First-principles data

[r²SCAN] orthorhombic VCdNaO4 (Cmcm): net magnetic moment = 0.00 μB/atom
[r²SCAN] tetragonal SnMnNa2Se4 (I-4), ε_[001] = -1.2%, uniaxial: net magnetic moment = 0.00 μB/atom
[HSE06] orthorhombic InZnY (Imm2): computed band gap = 0.00 eV
[PBEsol] PtF2 (P42/mnm), on the lattice of NiF2 (remark: doubtful: a missing or small moment may come from starting with too little spin, or none): density of states within about 0.2 eV of the Fermi level = 0.581 states/eV per atom